First-principles data

Within LDA on r2SCAN+rVV10 geometries, an m-ZrO₂ (001) slab in vacuum (P21/c, 6 cation layers) (2×1 surface cell, unpassivated surfaces, 1 Be_Zr and 1 V_O per 54 Å² supercell, dopants in the first (outermost) cation layer) (remark: the same calculation in r2SCAN+rVV10 missed its lab check; the doped film is only metastable with the dopants in the middle) is found to have an E_seg(Be) vs. slab center, negative means segregation is favored of -1.841 eV per Be.